Calculated properties

lanthanum tin sulfide (La12Sn5S28) (P1) was studied in hybrid DFT (HSE06), where its calculated band gap equals 2.41 eV.